| Crystal | Space group | System | Method | Result |
|---|---|---|---|---|
| MnNbSi | P6̄2m | - | WC | total magnetic moment per atom 0.21 Bohr magnetons per atom |
| PbZnNCl | P3m1 | -1.5% biaxial strain in the (0001) plane | LDA | hole effective mass m_h* harmonically averaged over directions 1.085 m₀ |